Formula & Theory & W-Cl bond length in the transition state (breaking bond) [angstrom] & Transition-state imaginary-mode wavenumber with immobile slab atoms, sign dropped [cm⁻¹] & Bader charge on the adsorbate in the transition state (net) [e] & Change in forward activation energy on including zero-point energy [eV] \\
\hline
WCl$_{3}$_ads → WCl$_{2}$_ads + Cl_ads on silicon-terminated tetragonal WSi$_{2}$(112) & rev-vdW-DF2 & 3.03 & 33 & -1.40 & 0.00 \\